DFT results

CrNb8VO7 in P4/mmm | r²SCAN (remark: the magnetic order is undecided) | total magnetic moment per atom 0.1 μB/atom
Zn3RuO4 in I4/mmm | r²SCAN | total magnetic moment per atom 0.0 μB/atom
PbSnSe3 in P21/m | r²SCAN+rVV10 | total magnetic moment per atom 0.0 μB/atom
LaCoPt4 in P6/mmm | PBEsol | total magnetic moment per atom 0.0 μB/atom
HfZrSn2O6 in Pc | r²SCAN+rVV10 | total magnetic moment per atom 0.0 μB/atom
CuAl3O5 in P-3m1 | r²SCAN | total magnetic moment per atom 0.0 μB/atom
CaNiSi2O6 in C2/c | r²SCAN+U | total magnetic moment per atom 0.0 μB/atom
LaTaCuSi in Cmmm | r²SCAN | total magnetic moment per atom 0.0 μB/atom
PdHfO4 in P2/c | r²SCAN | total magnetic moment per atom 0.0 μB/atom
HfNb2O7 in Pnma | r²SCAN+rVV10 | total magnetic moment per atom 0.0 μB/atom
CsCeCl3 in Pnma | r²SCAN+U | total magnetic moment per atom 0.4 μB/atom
Li3Pt4H12 in Im-3m | r²SCAN | total magnetic moment per atom 0.0 μB/atom